Computed values

At the r²SCAN+U level, Na2PbNpI8 in P2/m shows a mean net atomic charge of Na from Bader analysis of 0.87 e, a mean net atomic charge of Pb from Bader analysis of 1.05 e, a mean net atomic charge of Np from Bader analysis of 1.96 e and a mean net atomic charge of I from Bader analysis of -0.59 e. At the r2SCAN level, SrCa2HgF8 in Pmmm shows a ⟨V_Bader⟩(Sr) of 15.8 Å^3, a ⟨V_Bader⟩(Ca) of 11.6 Å^3, a ⟨V_Bader⟩(Hg) of 17.4 Å^3 and a ⟨V_Bader⟩(F) of 14.4 Å^3. At the r2SCAN level, Ba2Sr3Ca2 in C2/m shows an elastic tensor component C46 of 0.0 GPa. At the r2SCAN level, YHfSn in P4/nmm shows a Hf–Sn nearest-neighbor distance of 3.07 Å and an Y–Sn nearest-neighbor distance of 3.14 Å. According to r2SCAN, AgScS2 in P3m1 has a band gap pressure coefficient of -31.1 meV/GPa, a calculated dE_g/d ln V of 2.30 eV, a calculated aV (lowest direct gap) of 1.01 eV and a bulk modulus −V(∂P/∂V) of 74.0 GPa. At the HSE06 level, A-site-ordered perovskite PrCu3Mn4O12 (remark: 4f levels left out) shows a calculated energy gap of 0.00 eV. At the r2SCAN level, Ra3Tc2O8 in R-3m shows a Tc 4d electron count per atom (filled states) of 4.7, a mean energy of the filled technetium 4d states measured from the valence band edge of -5.08 eV, an O 2p electron count per atom (filled states) of 5.0 and a mean energy of the filled oxygen 2p states measured from the valence band edge of -4.47 eV. At the r²SCAN+rVV10 level, MgGeF6·6H2O in P2_1/c shows a zz component of the Mg electric-field-gradient tensor in its principal axis system of 0.141 ×10²¹ V/m², a quadrupole asymmetry parameter for magnesium of 0.46, an absolute value of the nuclear quadrupole coupling constant of magnesium of 0.680 MHz, a frequency of the uppermost Mg NQR line of 0.196 MHz, a zz component of the Ge electric-field-gradient tensor in its principal axis system of -0.32 ×10²¹ V/m² and a quadrupole asymmetry parameter for germanium of 0.97. According to r²SCAN+rVV10, BaSrAg2Sb2 in P-3m1 has a B/G ratio of 1.52, a longitudinal acoustic velocity of 3.74 km/s, a transverse elastic wave velocity vt of 2.21 km/s, a Debye velocity of 2.45 km/s, a ΘD of 236 K and a κ_min of 0.48 W m⁻¹ K⁻¹. According to r²SCAN+rVV10, Ba2Zr3S8 in C2/m has a G-modulus of 14.2 GPa, an elastic modulus of 39.2 GPa, a lateral contraction ratio ν of 0.38, a volumetric mass density of 3.76 g/cm³, a bulk modulus −V(∂P/∂V) of 52.1 GPa and a universal anisotropic index of 5.7. According to r²SCAN+U, Sr3Y2BiCu3FeO12 in Amm2 has a Cu 3d electron count per atom (filled states) of 9.2, a mean energy of the filled copper 3d states measured from the valence band edge of -3.83 eV, a Fe 3d electron count per atom (filled states) of 5.7, a mean energy of the filled iron 3d states measured from the valence band edge of -5.84 eV, an O 2p electron count per atom (filled states) of 5.1 and a mean energy of the filled oxygen 2p states measured from the valence band edge of -2.85 eV. At the r2SCAN level, LaTaO4 in Pbca shows a La 5d electron count per atom (filled states) of 1.1, a mean energy of the filled lanthanum 5d states measured from the valence band edge of -2.59 eV, a La 4f electron count per atom (filled states) of 0.2, a mean energy of the filled lanthanum 4f states measured from the valence band edge of -1.58 eV, a Ta 5d electron count per atom (filled states) of 2.3 and a mean energy of the filled tantalum 5d states measured from the valence band edge of -3.62 eV. At the r²SCAN+rVV10 level, AgPbSn2Br8 in P2/m shows a density of states at the Fermi level with spin-orbit coupling of 0.26 per eV per atom. According to r2SCAN, PuPd6Au in P4/mmm has a Pu 6d electron count per atom (filled states) of 2.7, a band center ε_6d − EF of occupied Pu states of -3.22 eV, a Pu 5f electron count per atom (filled states) of 5.1, a band center ε_5f − EF of occupied Pu states of -1.67 eV, a Pd 4d electron count per atom (filled states) of 9.3 and a band center ε_4d − EF of occupied Pd states of -2.57 eV. At the r²SCAN+rVV10 level, Tl2CdBr3Cl in Immm shows an n-type DOS effective mass of 0.35 m0, a NC (300 K) of 5.3e+18 cm^-3, a spacing of the two lowest CBs of 1.83 eV, a hole effective mass mh* of 0.85 m0, a hole DOS effective mass of 2.4 m0 and an effective density of states in the valence band at 300 K of 9.2e+19 cm^-3. At the r²SCAN+rVV10 level, Rb3Tl2Cl3F2 in I4/mmm shows an energy spacing of the two uppermost valence bands of 0.00 eV. At the r2SCAN level, ZnPt(CN)6 in Fm-3m shows a G-modulus of 12.7 GPa, an elastic modulus of 35.6 GPa, a lateral contraction ratio ν of 0.40, a volumetric mass density of 2.34 g/cm³, a bulk modulus −V(∂P/∂V) of 58.1 GPa and a universal anisotropic index of 4.8. At the r2SCAN level, FeGe in Pnma shows an imaginary part of the interband dielectric function at 0.5 eV of 51, an imaginary part of the interband dielectric function at 0.75 eV of 40, an imaginary part of the interband dielectric function at 1 eV of 31, an imaginary part of the interband dielectric function at 1.25 eV of 28, an imaginary part of the interband dielectric function at 1.5 eV of 26 and an imaginary part of the interband dielectric function at 2 eV of 19. According to r2SCAN, Pd7Al2Sn in I4/mmm has a L* value of 81, an a* value of -1, a b* of 2 and a chroma in the CIE L*a*b* colour space of 2. According to r2SCAN, Hf2ZrIr3 in Cmmm has an imaginary part of the interband dielectric function at 3 eV of 13 and an imaginary part of the interband dielectric function at 5 eV of 14. At the r²SCAN+rVV10 level, Tl2AgScCl6 in R-3 shows an in-plane (ab) hole effective mass of 1.9 m0 and a hole effective mass along the c axis of 2.0 m0. At the r2SCAN level, YScAu4Al2 in R-3m shows an Y 4d PDOS at EF (states/eV/Y atom) of 0.68, a Sc 3d PDOS at EF (states/eV/Sc atom) of 0.58, an Au 5d PDOS at EF (states/eV/Au atom) of 0.085 and an Al 3p PDOS at EF (states/eV/Al atom) of 0.39. At the HSE06 level, Rb3NaSc2Cl9 in P-3m1 shows a calculated single-spin-channel band gap of 5.82 eV. At the r²SCAN + spin-orbit coupling level, AgCo2F12 in P-1 shows a magnetocrystalline anisotropy constant of 0.10 MJ/m³, a magnetocrystalline anisotropy (MCA) of 0.058 meV per magnetic atom, a magnetocrystalline anisotropy field μ₀H_A of 0.45 T, a magnetic hardness parameter κ of 0.62, an upper limit of the energy product of 67 kJ/m³ and a spin magnetization of 0.58 T. At the r²SCAN+rVV10 level, CaPO3F·2H2O in P-1 shows an effective hole mass along a direction tilted 14° from the normal to the b–c plane of 3.9 m0, a hole effective mass at 22° from the normal to the ac plane of 14 m0 and a hole effective mass at 10° from [01−1] of 25 m0. According to r2SCAN, Ca3La3Si4 in Amm2 has an imaginary part of the interband dielectric function at 3 eV of 11 and an imaginary part of the interband dielectric function at 5 eV of 7.1. At the HSE06 level, LiHgBr3 in Cmc2_1 shows a calculated energy gap of 2.89 eV. According to r2SCAN, CsMnN2 in Cmce has a plasma frequency ωp of 1.13 eV, a √⟨v_F²⟩ of 1.92 ×10⁵ m/s, a bulk resistivity × electron mean free path of 80.5 ×10⁻¹⁶ Ω m², a minimum plasma frequency of 0.09 eV, a maximum Drude plasma frequency of 1.66 eV and a ρλ along the most favorable axis of 41.7 ×10⁻¹⁶ Ω m². According to r²SCAN+rVV10, LiCdInBr4 in P2_1/m has a mean energy of the filled bromine 4p states measured from the valence band edge of -2.03 eV. At the HSE06 level, perovskite KUO3 shows a calculated direct band gap of 3.77 eV. At the r2SCAN level, Hf2TiRh5 in Pbam shows a ħω_p (intraband, unscreened) of 3.09 eV, a lowest principal unscreened plasma frequency of 2.94 eV, a ħω of the lowest plasmon of 10.59 eV, an absorptance averaged over the solar spectrum in the opaque limit of 44 %, a visible light transmittance of a 10 nm film of 21 % and a spectral width of the hyperbolic regime of 0.00 eV. According to r2SCAN, Y3CSb in P4/mbm has an E_f of -0.79 eV/atom.